{"compound": "AlCoO3", "space_group": "Pna21", "method": "DD-r²SCANH", "theoretical energy band gap [eV]": 3.84}
{"compound": "Li11N36Ti24", "space_group": "Pmmm", "method": "DFT-PBEsol", "formation energy [eV/atom]": -1.50}
{"compound": "O26Sr23", "space_group": "P4/mmm", "method": "DFT-r2SCAN", "shear modulus G [GPa]": 48, "elastic modulus [GPa]": 120}
{"compound": "TlAg2Se2", "space_group": "I4/mmm", "method": "DFT-r2SCAN", "mass per unit volume [g/cm³]": 7.83, "ΔE vs. competing phases [meV atom⁻¹]": 43, "DOS(EF) [per eV per atom]": 0.67}
{"compound": "Al2S4Sn", "space_group": "Pnna", "method": "DFT-HSE06", "theoretical minimum direct energy gap [eV]": 2.41}
{"compound": "natroxalate (disodium oxalate)", "method": "DFT-HSE06", "theoretical minimum direct energy gap [eV]": 5.14}
{"compound": "Ba4Mo3S7", "space_group": "Fm-3m", "system": "neutral V_S, at the S-rich extreme", "method": "DFT-r2SCAN", "E_f [eV]": 4.12}
{"compound": "AlFeGa2Mn2", "space_group": "Pmm2", "method": "DFT-r2SCAN", "formation energy [eV/atom]": -0.23}
{"compound": "Mg4Ru12W13", "space_group": "I-43m", "system": "(111)-oriented surface", "method": "DFT-r2SCAN", "γ_surf [J m-2]": 2.69}
{"compound": "Cu5Hf8Pb2", "space_group": "P42/mnm", "method": "DFT-r2SCAN", "shear modulus G [GPa]": 25, "elastic modulus [GPa]": 69}
{"compound": "CaTe4Y2", "space_group": "R-3m", "method": "DFT-HSE06", "theoretical energy band gap [eV]": 1.70}
{"compound": "NaInTe", "space_group": "Pnma", "method": "DFT-r2SCAN", "formation energy [eV/atom]": -0.63}
{"compound": "AlGaLa2N4", "space_group": "Pbca", "method": "DFT-r2SCAN", "mass per unit volume [g/cm³]": 6.17, "cohesive energy [eV/atom]": 5.37}
{"compound": "CoGeO6Te", "space_group": "Cmm2", "method": "r²SCAN+U", "cell volume per atom [Å^3/atom]": 10.4}
{"compound": "AlPd5Si", "space_group": "P4/mmm", "system": "(001)-oriented surface", "method": "RPBE", "RPBE ΔE_ads(*O) [eV]": 0.22, "DFT-RPBE CO adsorption energy [eV]": -1.09, "O adsorption energy minus CO adsorption energy (RPBE) [eV]": 1.31}
{"compound": "GeHgLi2O4", "space_group": "Pmn21", "system": "H_i", "method": "a hydrogen-like model (on r²SCAN's band mass)", "remark": "a hydrogen-like estimate", "donor ionization energy [eV]": 0.05, "deepest defect energy level (above the VBM or below the CBM, whichever is closer) [eV]": 0.05}
{"compound": "Hf26N35", "space_group": "C2/m", "system": "(001) surface", "method": "DFT-r2SCAN", "vacuum work function [eV]": 5.94}
{"compound": "Cu2Ga5Ni", "space_group": "R-3m", "system": "(10-14)-oriented surface, slab: large", "method": "DFT-r2SCAN", "meta-GGA (r2SCAN) adsorption energy for *H [eV]": -0.20, "ΔE_ads(CO) at the r²SCAN level [eV]": -1.17, "ΔE(H*) − ΔE(CO*) computed with r2SCAN [eV]": 0.97}
{"compound": "Al2Cr2Se5", "space_group": "R-3m", "method": "r²SCAN+rVV10", "remark": "the magnetic order is undecided", "highest magnetic moment on any atom [μ_B]": 3.54, "μ_0M_s [T]": 0.00, "absolute spin polarisation at the Fermi level [%]": 0.00, "energy advantage of parallel spin alignment over the best alternative arrangement [meV per magnetic atom]": -1}
{"compound": "N6Ta2Zr3", "space_group": "R-3m", "system": "(0001)-oriented surface", "method": "DFT-r2SCAN", "γ_surf [J m-2]": 0.04}
{"compound": "monoclinic arsenic(III) selenide", "method": "r²SCAN+rVV10", "net magnetic moment μ [μB/atom]": 0.00}
{"compound": "aluminium tantalate", "space_group": "I41md", "method": "r²SCAN+rVV10", "formation energy [eV/atom]": -3.22}
{"compound": "Li3RhH(C6H3O3N)(C6H4O3N)3·4H2O", "space_group": "P1", "method": "r²SCAN+D4", "formation energy [eV/atom]": -0.51}
{"compound": "C9Zr10", "space_group": "C2/c", "method": "DFT-r2SCAN", "mass per unit volume [g/cm³]": 6.46, "ΔE vs. competing phases [meV atom⁻¹]": 0, "cohesive energy [eV/atom]": 7.59, "DOS(EF) [per eV per atom]": 0.22}
{"compound": "AgBa24F23N8", "space_group": "P1", "system": "(100)-oriented surface", "method": "DFT-r2SCAN", "γ_surf [J m-2]": 0.29}
{"compound": "CuIn2LiTe8Zn4", "space_group": "P-42m", "system": "H_i", "method": "the study of a defect (r²SCAN+rVV10, against HSE06's band edges)", "mid-gap defect formation energy in the most favourable chemical-potential limit [eV]": 2.00}
{"compound": "N6TaW3", "space_group": "P63/mcm", "system": "(0001)-oriented surface", "method": "DFT-r2SCAN", "γ_surf [J m-2]": 2.45}
{"compound": "GaIrYb", "space_group": "Pnma", "method": "DFT-r2SCAN", "net magnetic moment μ [μB/atom]": 0.00}
{"compound": "Na3O6SbSr2", "space_group": "Fddd", "method": "DFT-HSE06", "theoretical minimum direct energy gap [eV]": 4.42, "theoretical Eg (with SOC) [eV]": 4.35}
{"compound": "Pt2SeS", "space_group": "P-4", "method": "DFT-HSE06", "theoretical minimum direct energy gap [eV]": 1.27, "theoretical Eg (with SOC) [eV]": 1.11, "mass per unit volume [g/cm³]": 11.34, "ΔE vs. competing phases [meV atom⁻¹]": 53}
{"compound": "Cs6Sb2Se7", "space_group": "P21/m", "method": "HSE06+D3", "cell volume per atom [Å^3/atom]": 39.1}
{"compound": "Bi2La5O12", "space_group": "C2/m", "method": "r²SCAN+rVV10", "formation energy [eV/atom]": -2.85}